Calculations on a (010)-oriented Sc6Se2S3 surface (C2/m) (16.4 Å thick film) with PBEsol yield a DOS within ~0.2 eV of EF of 0.581 states/eV per atom.